Within RPBE ΔSCF on r²SCAN+rVV10 geometries, a surface Ir atom (bonded to 9 Ir, and to 2 C of the adsorbate; 0.2 Å above the adsorbate-free surface's top heavy atom) beside intact adsorbed (1,3-cyclohexadiene)(methylcyclopentadienyl)iridium on Ir(111) (clean surface) (adsorption density 0.98 nm⁻²) (remark: its lab check passed, but had no case like this; partly dissociated, with a bond stretched by over 18%) is found to have an Ir 4f7/2 core-level binding energy relative to EF (calibrated against one experimental peak) of 60.65 eV and a ΔBE(Ir 4f7/2) vs. the substrate peak of -0.15 eV.
a shorted capacitor of tetragonal (P4mm) PbTiO3 (001) between Au(001) electrodes (17 cation planes thick, ending in TiO2, fcc Au strained to fit the film, abrupt single-domain model, planes counted from the interface that the polarization points away from) was studied in r²SCAN+rVV10 (remark: not checked against measurements; the electrode is strained by up to 5.7%), where its out-of-plane polar cation–anion displacement in cation layer 13 equals 0.28 Å, its out-of-plane polar cation–anion displacement in cation layer 14 equals 0.36 Å, its out-of-plane polar cation–anion displacement in cation layer 15 equals 0.28 Å, its out-of-plane polar cation–anion displacement in cation layer 16 equals 0.34 Å and its out-of-plane polar cation–anion displacement in cation layer 17 equals 0.34 Å.